Simulation summary

HLiPd₂ (No. 227); mBEEF; formation energy from the elements: -0.17 eV/atom
InKSi (No. 187); HSE06 (remark: doubtful: it includes the strain energy of another functional's geometry); formation energy from the elements: -0.02 eV/atom
AsCu₂ (No. 129); r2SCAN+rVV10; formation energy from the elements: 0.00 eV/atom
S₃Se₅Sn₃W (No. 156); rVV10; formation energy from the elements: -0.30 eV/atom
ordered Cs₁.₅Na₁.₅P (No. 166); r2SCAN; formation energy from the elements: -0.36 eV/atom
AgScTe₂ (No. 115); r2SCAN; formation energy from the elements: -0.80 eV/atom
Mo₂Si₈TaW (No. 47); optPBE-vdW; formation energy from the elements: -0.29 eV/atom
NiAgIn (Imma); SevenNet-0 (machine-learned potential); formation energy from the elements: 0.00 eV/atom
Cu₂SbTi (No. 123); PBEsol; formation energy from the elements: -0.19 eV/atom
CsIrS₂ (No. 164); HSE06 (remark: doubtful: it includes the strain energy of another functional's geometry); formation energy from the elements: -0.79 eV/atom
SbSiTi (No. 129); HSE06 (remark: doubtful: it includes the strain energy of another functional's geometry); formation energy from the elements: -0.52 eV/atom
Cd4HgS5 (R3m); WC (remark: doubtful: it includes the strain energy of another functional's geometry); formation energy from the elements: -0.56 eV/atom
Zn2Ge2P2SbAs (P1); PET-OMat-S (machine-learned potential); formation energy from the elements: -0.13 eV/atom
BeCdSe₄Zn₂ (No. 111); AM05 (remark: doubtful: it includes the strain energy of another functional's geometry); formation energy from the elements: -0.63 eV/atom
ordered IrAsSe₀.₇₅S₀.₂₅ (No. 146); optB88-vdW (remark: doubtful: it includes the strain energy of another functional's geometry); formation energy from the elements: -0.47 eV/atom
AlGa₂Pt₂Zn₂ (No. 166); PET-MAD-S 1.6 (machine-learned potential); formation energy from the elements: -0.47 eV/atom
C₂MoN₂Zr₃ (No. 187); r2SCAN+D3(BJ)-ATM; formation energy from the elements: -1.22 eV/atom
ScNi2B2 (C2/c); PBEsol; formation energy from the elements: -0.58 eV/atom
AuLaSnZn₂ (No. 107); LAK (remark: doubtful: it includes the strain energy of another functional's geometry); formation energy from the elements: -0.52 eV/atom
SrIrRhSe6 (P312); MACE-MPA-0 (machine-learned potential); formation energy from the elements: -0.55 eV/atom
CrF₄Rb₂ (No. 139); r2SCAN+rVV10; formation energy from the elements: -2.91 eV/atom
Ta7NbPt2 (Amm2); HSE06; formation energy from the elements: -0.28 eV/atom
FeNi7 (Fm-3m); r2SCAN+rVV10; formation energy from the elements: -0.05 eV/atom
HfNbAg (P4/nmm); HSE06; formation energy from the elements: -0.07 eV/atom
GaIn₂LaSc₂ (No. 139); vdW-DF-cx (remark: doubtful: it includes the strain energy of another functional's geometry); formation energy from the elements: -0.52 eV/atom
ordered ScNbSn₀.₅Ge₀.₅ (No. 74); rev-vdW-DF2 (remark: doubtful: it includes the strain energy of another functional's geometry); formation energy from the elements: -0.48 eV/atom
IrNiSnTi (No. 119); AM05; formation energy from the elements: -0.51 eV/atom
ordered Ta₀.₅Nb₀.₅Co₃ (No. 123); PBEsol; formation energy from the elements: -0.24 eV/atom
AlCuRh₂ (No. 225); PET-OMat-S (machine-learned potential); formation energy from the elements: -0.53 eV/atom
K2PbGeBr6 (R3); r2SCAN; formation energy from the elements: -1.39 eV/atom
CsIrTe₂ (No. 164); HSE06; formation energy from the elements: -0.68 eV/atom
Ca₂HgI₄ (No. 166); r2SCAN (remark: doubtful: it includes the strain energy of another functional's geometry); formation energy from the elements: -1.69 eV/atom